Simulation summary

r²SCAN+rVV10 with HSE06 band edges run on Mg3CdTe4 (space group P-43m), Hf_Mg center, ordered alloy, under the most favorable growth conditions for the defect, Δμ_Hf = -0.87 eV and Δμ_Mg = -1.02 eV relative to the elemental phases (remark: not checked against measurements) finished: formation energy at the VBM for charge state +2 = -1.04 eV, formation energy at the VBM for charge state +1 = 0.46 eV, formation energy at the VBM for charge state 0 = 2.71 eV, formation energy at the VBM for charge state -1 = 5.30 eV, formation energy at the VBM for charge state -2 = 8.65 eV, defect formation energy E^f for a mid-gap Fermi level = 1.72 eV
r²SCAN with HSE06 band edges run on sellaite (MgF2), Au_Mg center, growth conditions chosen to minimise the dopant's formation energy, chemical potentials of 0 eV (Au) and -8.31 eV (Mg) referenced to the elements (remark: not checked against measurements) finished: formation energy at the VBM for charge state +1 = -1.69 eV, formation energy at the VBM for charge state 0 = 1.44 eV, formation energy at the VBM for charge state -1 = 6.88 eV, formation energy at the VBM for charge state -2 = 15.28 eV, defect formation energy E^f for a mid-gap Fermi level = 1.44 eV
r²SCAN with HSE06 band edges run on trigonal YOF, Pd_i center, growth conditions chosen to minimise the dopant's formation energy, Pd chemical potential 0 eV referenced to the element (remark: a lower state may be missing; an unsure finite-size correction; not checked against measurements) finished: formation energy at the VBM for charge state +4 = -3.31 eV, formation energy at the VBM for charge state +3 = -2.30 eV
r²SCAN+rVV10 with HSE06 band edges + a hydrogenic model with r²SCAN's band mass run on rock-salt PbSe (space group Fm-3m), N on Se's site, in the growth that favours it most, with chemical potentials relative to the elements of -1.03 eV for N and -1.33 eV for Se (remark: not checked against measurements) finished: formation energy at the VBM for charge state 0 = 3.50 eV
r²SCAN with HSE06 band edges run on Zn4SeS3 (space group P-43m), O_Se center, ordered alloy, under the most favorable growth conditions for the defect, Δμ_O = -1.85 eV and Δμ_Se = -0.27 eV relative to the elemental phases (remark: not checked against measurements) finished: formation energy at the VBM for charge state +2 = 1.60 eV, formation energy at the VBM for charge state 0 = 0.73 eV, formation energy at the VBM for charge state -1 = 4.28 eV, formation energy at the VBM for charge state -2 = 7.66 eV, defect formation energy E^f for a mid-gap Fermi level = 0.73 eV
r²SCAN with HSE06 band edges run on GaAs, F_As center, growth conditions chosen to minimise the dopant's formation energy, chemical potentials of -3.88 eV (F) and -0.9 eV (As) referenced to the elements (remark: not checked against measurements) finished: formation energy at the VBM for charge state -1 = 3.69 eV, formation energy at the VBM for charge state -3 = 7.25 eV
HSE06 hybrid DFT run on LiNbO3-type LiTaO3, Au_i center, chemical potentials referenced to the elemental phases (remark: a lower state may be missing; an unsure finite-size correction; the guest may have taken a host atom's site; not checked against measurements) finished: formation energy at the VBM for charge state +5 = -6.87 eV
r²SCAN with HSE06 band edges run on Ga3AlP4 (space group P-43m), Sn on P's site, an ordered alloy, in the growth that favours it most, with chemical potentials relative to the elements of 0 eV for Sn and -1.05 eV for P (remark: not checked against measurements) finished: formation energy at the VBM for charge state +2 = 1.55 eV, formation energy at the VBM for charge state +1 = 1.44 eV, formation energy at the VBM for charge state 0 = 1.87 eV, formation energy at the VBM for charge state -1 = 2.66 eV, defect formation energy E^f for a mid-gap Fermi level = 1.52 eV
HSE06 hybrid DFT run on cubic SrTiO3 (space group Pm-3m), Re_Sr center, chemical potentials referenced to the elemental phases (remark: an unsure finite-size correction; a hybrid suits this metal reservoir poorly; not checked against measurements) finished: formation energy at the VBM for charge state +5 = -4.29 eV
r²SCAN with HSE06 band edges run on Aurivillius-phase SrBi2Ta2O9 (space group Cmc2_1), Ar_i center, growth conditions chosen to minimise the dopant's formation energy, Ar chemical potential 0 eV referenced to the element (remark: a lower state may be missing; the guest may have taken a host atom's site; not checked against measurements) finished: formation energy at the VBM for charge state +2 = 0.62 eV
r²SCAN with HSE06 band edges run on MgZnO2 (space group Pmc2_1), Si_Mg center, ordered alloy, under the most favorable growth conditions for the defect, Δμ_Si = -3.1 eV and Δμ_Mg = -2.66 eV relative to the elemental phases (remark: the host itself is unstable; the chemical potentials are unsure; not checked against measurements) finished: formation energy at the VBM for charge state +2 = -5.04 eV, defect formation energy E^f for a mid-gap Fermi level = -1.18 eV
r²SCAN with HSE06 band edges run on Al8SbAs7 (space group F-43m), Be_Al center, ordered alloy, 16e site, 3 As + 1 Sb neighbours at a mean 2.49 Å, most favourable growth conditions, Δμ_Be = 0 eV and Δμ_Al = -0.53 eV relative to the elements (remark: not checked against measurements) finished: formation energy at the VBM for charge state -1 = 1.19 eV, defect formation energy E^f for a mid-gap Fermi level = 0.37 eV
r²SCAN with HSE06 band edges run on Pb2ZrTiO6 (space group R3m), Re_Zr center, growth conditions chosen to minimise the dopant's formation energy, chemical potentials of 0 eV (Re) and -6.29 eV (Zr) referenced to the elements (remark: not checked against measurements) finished: formation energy at the VBM for charge state +3 = -5.99 eV, formation energy at the VBM for charge state +2 = -4.08 eV, formation energy at the VBM for charge state +1 = -1.98 eV, formation energy at the VBM for charge state 0 = 0.20 eV, formation energy at the VBM for charge state -1 = 3.42 eV, formation energy at the VBM for charge state -2 = 6.67 eV
r²SCAN+rVV10 with HSE06 band edges run on Ge4SeS3 (space group P-1), interstitial Si, an ordered alloy, in the growth that favours it most, with chemical potentials relative to the elements of -1.06 eV for Si (remark: a lower state may be missing; not checked against measurements) finished: formation energy at the VBM for charge state +4 = 1.39 eV, formation energy at the VBM for charge state +3 = 1.55 eV, formation energy at the VBM for charge state +2 = 1.65 eV, formation energy at the VBM for charge state +1 = 2.53 eV, formation energy at the VBM for charge state 0 = 3.25 eV, formation energy at the VBM for charge state -1 = 3.99 eV
r²SCAN+rVV10 with HSE06 band edges run on AlSb, Re_Al center, growth conditions chosen to minimise the dopant's formation energy, chemical potentials of -0.21 eV (Re) and -0.48 eV (Al) referenced to the elements (remark: not checked against measurements) finished: formation energy at the VBM for charge state +2 = 3.24 eV, formation energy at the VBM for charge state +1 = 3.30 eV, formation energy at the VBM for charge state 0 = 3.69 eV, formation energy at the VBM for charge state -1 = 5.17 eV, formation energy at the VBM for charge state -2 = 7.16 eV, formation energy at the VBM for charge state -3 = 9.59 eV
r²SCAN with HSE06 band edges run on InAl3As4 (space group P-43m), interstitial H, an ordered alloy, in the growth that favours it most, with chemical potentials relative to the elements of -0.71 eV for H (remark: a lower state may be missing; not checked against measurements) finished: formation energy at the VBM for charge state +1 = 1.12 eV, formation energy at the VBM for charge state -1 = 3.08 eV, defect formation energy E^f for a mid-gap Fermi level = 2.00 eV
r²SCAN+rVV10 with HSE06 band edges run on stibnite Sb2S3 (space group Pnma), As_S center, 4c site, 3 Sb neighbors, mean distance 2.72 Å, chemical potentials giving the lowest formation energy: Δμ(As) = -0.06 eV, Δμ(S) = -0.53 eV (elemental references) (remark: an unsure finite-size correction; not checked against measurements) finished: formation energy at the VBM for charge state +5 = -2.19 eV
r²SCAN+rVV10 with HSE06 band edges run on InP, Cu_In center, growth conditions chosen to minimise the dopant's formation energy, chemical potentials of -0.07 eV (Cu) and -0.49 eV (In) referenced to the elements (remark: not checked against measurements) finished: formation energy at the VBM for charge state -1 = 2.25 eV, formation energy at the VBM for charge state -2 = 3.05 eV, defect formation energy E^f for a mid-gap Fermi level = 1.55 eV
r²SCAN with HSE06 band edges run on zinc-blende CdS (space group F-43m), Rh_Cd center, growth conditions chosen to minimise the dopant's formation energy, chemical potentials of -0.25 eV (Rh) and -0.72 eV (Cd) referenced to the elements (remark: the defect may not keep this charge in a larger cell; an unsure finite-size correction; not checked against measurements) finished: formation energy at the VBM for charge state +3 = 0.91 eV
r²SCAN+rVV10 with HSE06 band edges run on CdTe, Al_i center, growth conditions chosen to minimise the dopant's formation energy, Al chemical potential 0 eV referenced to the element (remark: a lower state may be missing; not checked against measurements) finished: formation energy at the VBM for charge state +3 = -0.56 eV
HSE06 hybrid DFT run on InAlP2 (space group P-4m2), As on In's site, with the pure elements as reservoirs (remark: not checked against measurements) finished: formation energy at the VBM for charge state -2 = 6.58 eV
r²SCAN+rVV10 with HSE06 band edges run on wurtzite CdSe (space group P63mc), interstitial K, with chemical potentials relative to the elements of 0 eV for K (remark: a lower state may be missing; not checked against measurements) finished: formation energy at the VBM for charge state +1 = -2.00 eV, defect formation energy E^f for a mid-gap Fermi level = -1.20 eV
r²SCAN+rVV10 with HSE06 band edges run on tellurobismuthite (Bi2Te3), Mn_Bi center, growth conditions chosen to minimise the dopant's formation energy, chemical potentials of -1.18 eV (Mn) and -0.55 eV (Bi) referenced to the elements (remark: not checked against measurements) finished: formation energy at the VBM for charge state 0 = 0.66 eV, formation energy at the VBM for charge state -1 = 0.73 eV, defect formation energy E^f for a mid-gap Fermi level = 0.31 eV
r²SCAN with HSE06 band edges run on GaAl3P4 (space group P-43m), Ta_Ga center, ordered alloy, under the most favorable growth conditions for the defect, Δμ_Ta = -1 eV and Δμ_Ga = 0 eV relative to the elemental phases (remark: not checked against measurements) finished: formation energy at the VBM for charge state +2 = 1.24 eV, formation energy at the VBM for charge state +1 = 1.93 eV, formation energy at the VBM for charge state 0 = 3.21 eV, formation energy at the VBM for charge state -1 = 5.68 eV, formation energy at the VBM for charge state -2 = 8.60 eV, defect formation energy E^f for a mid-gap Fermi level = 3.09 eV
r²SCAN with HSE06 band edges + a polaron self-interaction correction run on HfZrO4 (space group P21), Be on Zr's site, an ordered alloy, in the growth that favours it most, with chemical potentials relative to the elements of -4.85 eV for Be and -9.04 eV for Zr (remark: not checked against measurements) finished: formation energy at the VBM for charge state -1 = 5.86 eV
r²SCAN with HSE06 band edges run on GaAl7N8 (space group Cm), Pt_i center, ordered alloy, under the most favorable growth conditions for the defect, Δμ_Pt = -1.36 eV relative to the elemental phase (remark: a lower state may be missing; not checked against measurements) finished: formation energy at the VBM for charge state +1 = 7.12 eV, formation energy at the VBM for charge state -1 = 13.47 eV, formation energy at the VBM for charge state -2 = 18.19 eV, formation energy at the VBM for charge state -3 = 24.05 eV
r²SCAN with HSE06 band edges run on paratellurite (TeO2), Rh_Te center, growth conditions chosen to minimise the dopant's formation energy, chemical potentials of -0.32 eV (Rh) and -0.61 eV (Te) referenced to the elements (remark: an unsure finite-size correction; not checked against measurements) finished: formation energy at the VBM for charge state -5 = 16.54 eV
r²SCAN with HSE06 band edges run on tetragonal PbTiO3 (space group P4mm), Ir on Ti's site, in the growth that favours it most, with chemical potentials relative to the elements of 0 eV for Ir and -7.22 eV for Ti (remark: a lower state may be missing; not checked against measurements) finished: formation energy at the VBM for charge state -2 = 5.85 eV, formation energy at the VBM for charge state -3 = 8.54 eV
r²SCAN with HSE06 band edges run on HfSiO4 (space group I4_1/amd), Na_Si center, growth conditions chosen to minimise the dopant's formation energy, chemical potentials of -2.61 eV (Na) and -7.1 eV (Si) referenced to the elements (remark: not converged with the cell's size; not checked against measurements) finished: formation energy at the VBM for charge state +3 = 3.23 eV, formation energy at the VBM for charge state +2 = 4.11 eV, formation energy at the VBM for charge state +1 = 5.35 eV, formation energy at the VBM for charge state 0 = 7.08 eV, formation energy at the VBM for charge state -1 = 9.70 eV, formation energy at the VBM for charge state -2 = 11.95 eV
r²SCAN with HSE06 band edges run on Al7BN8 (space group Cm), Sc_Al center, chemically ordered alloy, 4b position with a first shell of 4 N at a mean radius of 1.90 Å, growth most favourable to this defect, μ − μ_element = -3.33 eV for Sc and -2.23 eV for Al (remark: the host itself is unstable; the chemical potentials are unsure; an unsure finite-size correction; not checked against measurements) finished: formation energy at the VBM for charge state -4 = 21.36 eV
r²SCAN with HSE06 band edges run on B4C (space group Cm), interstitial Mn, in the growth that favours it most, with chemical potentials relative to the elements of -0.91 eV for Mn (remark: a lower state may be missing; not checked against measurements) finished: formation energy at the VBM for charge state +2 = 2.02 eV, formation energy at the VBM for charge state +1 = 3.16 eV, formation energy at the VBM for charge state 0 = 4.97 eV, formation energy at the VBM for charge state -1 = 7.73 eV, formation energy at the VBM for charge state -2 = 11.09 eV, formation energy at the VBM for charge state -3 = 15.13 eV
r²SCAN with HSE06 band edges run on c-BN, Ir_B center, growth conditions chosen to minimise the dopant's formation energy, chemical potentials of 0 eV (Ir) and -1.6 eV (B) referenced to the elements (remark: not converged with the cell's size; not checked against measurements) finished: formation energy at the VBM for charge state +1 = 8.58 eV, formation energy at the VBM for charge state 0 = 11.56 eV, formation energy at the VBM for charge state -1 = 15.44 eV, formation energy at the VBM for charge state -2 = 21.09 eV, defect formation energy E^f for a mid-gap Fermi level = 11.47 eV